First-principles data

LDA gives InTeS(010) in Cmcm (13.8-Å-thick slab) a surface formation energy of 0.7 J/m².